{"compound": "GdNO5H2", "space_group": "P21", "method": "r²SCAN+rVV10", "ΔHf [eV atom⁻¹]": -1.66}